Calculated properties

Calculations on the second intermediate in the aqueous oxidation of the Ge-Si bond of GeH(OH)2-SiH3 (a cluster model of SiGe) by H2O2 with HCl (3 further explicit waters, etchant at 1 mol/L, its parts already together, multistep oxidation; at this point: with the bond broken and nothing in its place) with ωB97M-V/SMD//B3LYP-D4 yield an IAO partial charge of the central Ge of 0.50 e and an IAO-derived partial atomic charge on the Si being displaced of 1.03 e.